- CaMnN2 [P63/mmc], spins alternating (0001) planes: rSCAN (remark: doubtful: it includes the strain energy of another functional's geometry) energy relative to the FM-initialized state -7.02 meV per Mn atom